Computed values

We ran PBEsol on Nb2RuIrO8 in Imm2 (+1% biaxial strain in the (001) plane) and found that its net magnetic moment μ is 0.08 μB per atom.
When Mn2Hg2STe3 in R3m is calculated with LDA (remark: not the ground state), the net magnetic moment μ is 1.23 μB per atom.
We ran PBEsol on BaF6Ir in R-3m, #166 (+3% uniaxial strain along [11-20], other dimensions held) and found that its net magnetic moment μ is 0.12 μB per atom.
We ran PBEsol on Co4Ir4RhTi3 in P2/m, #10 and found that its net magnetic moment μ is 0.02 μB per atom.
When AlFeLa2Se6 in Fm-3m, #225 is calculated with r2SCAN, the net magnetic moment μ is 0.48 μB per atom.
We ran HISS on LaSm3N4 in Pm-3m and found that its net magnetic moment μ is 1.88 μB per atom.
When Sr4TiCoO8 in Cmmm (at 12 GPa) is calculated with PBEsol, the net magnetic moment μ is 0.07 μB per atom.
We ran r2SCAN on FeCoPd4Ni5 in Cm (+1.5% biaxial strain in the (001) plane) and found that its net magnetic moment μ is 0.92 μB per atom.
When Co4Ni2Pd3 in Immm, #71 is calculated with PBEsol, the net magnetic moment μ is 1.04 μB per atom.
We ran PBEsol on Co3Fe4Ni in I4/mmm, #139 and found that its net magnetic moment μ is 2.09 μB per atom.
When Co2FeGa2Ir2Zn in Imma, #74 is calculated with HSE06, the net magnetic moment μ is 0.75 μB per atom.
We ran MS-B86bl on Mo3VS8 in P-6m2 (-0.75% biaxial strain in the (0001) plane) and found that its net magnetic moment μ is 0.08 μB per atom.
When Al2MnV in P4/mmm, #123 (+3% biaxial strain in the (001) plane, other dimensions held) is calculated with PBEsol+SOC, the net magnetic moment μ is 0.57 μB per atom.
When MnPt7 in Cmmm, #65 (+1.5% biaxial strain in the (001) plane) is calculated with vdW-DF2, the net magnetic moment μ is 0.57 μB per atom.
We ran PBEsol on Ag3FeGa2S5Se in P1, #1 and found that its net magnetic moment μ is 0.38 μB per atom.
We ran PBEsol on Fe4Ge4Hf2Nb in Immm, #71 (spins ferromagnetic) and found that its net magnetic moment μ is 0.42 μB per atom.
We ran HSE06 on C2Cr3N4Ta3 in P3m1, #156 and found that its net magnetic moment μ is 0.62 μB per atom.
We ran PBEsol on MgAgAs-type ErNiSb (+2% biaxial strain in the (110) plane) and found that its net magnetic moment μ is 0.95 μB per atom.
We ran LDA on CuFeP2Sr2 in P-6m2, #187 (remark: not the ground state) and found that its net magnetic moment μ is 0.42 μB per atom.
When Co4CuIn in F-43m, #216 (spins parallel) is calculated with HSE06, the net magnetic moment μ is 1.08 μB per atom.
We ran r2SCAN on NiPd3Zn2 in P4/mmm, #123 and found that its net magnetic moment μ is 0.16 μB per atom.
We ran HSE06 on CoAu3 in Pm-3m (on the lattice of CoPt3) (remark: doubtful: the run may have ended in a false, metastable or unconverged electronic or spin state) and found that its net magnetic moment μ is 0.64 μB per atom.
When Co4Ir3 in Immm, #71 (at 3 GPa) is calculated with PBEsol, the net magnetic moment μ is 0.55 μB per atom.
When C6H16CoN10O8 in P-1, #2 (+1.2% biaxial strain in the (001) plane) is calculated with r2SCAN+rVV10, the net magnetic moment μ is 0.07 μB per atom.
When Br2OV in Immm, #71 (spins alternating (110) planes) is calculated with HSE06+D3(BJ), the net magnetic moment μ is 0.00 μB per atom.
We ran HISS on FeMnTi2 in Fm-3m, #225 and found that its net magnetic moment μ is 0.03 μB per atom.
We ran MS-B86bl on F6MoPb in R-3m, #166 and found that its net magnetic moment μ is 0.25 μB per atom.
When Fe4O5 in Cmcm, #63 is calculated with r2SCAN+rVV10 (remark: not the ground state), the net magnetic moment μ is 2.00 μB per atom.
When BCFeHf in P4/nmm, #129 is calculated with GAM (remark: not the ground state), the net magnetic moment μ is 0.43 μB per atom.
We ran PBEsol on B6CrMn2 in P6/mmm, #191 and found that its net magnetic moment μ is 0.49 μB per atom.
We ran HSE06 on CrMn2Se4 in P-42m, #111 (remark: doubtful) and found that its net magnetic moment μ is 1.14 μB per atom.
We ran PBEsol on FeGe2Sc2Zn4 in I4/mmm, #139 (spins alternating (101) planes) and found that its net magnetic moment μ is 0.00 μB per atom.